First-principles data

Crystal	Space group	Method	Result
As1 Ni8 Si2	Immm	DFT-r2SCAN	mean Bader charge (Ni) -0.10 e; mean Bader charge (Si) 0.50 e; mean Bader charge (As) -0.21 e
Ca6CuZn5	Cmmm	DFT-r2SCAN	plasma frequency 5.00 eV; rms Fermi velocity 6.07 ×10⁵ m/s; resistivity times mean free path 13.0 ×10⁻¹⁶ Ω m²; lowest plasma frequency 4.56 eV; highest plasma frequency 5.62 eV; resistivity times mean free path along best axis 10.9 ×10⁻¹⁶ Ω m²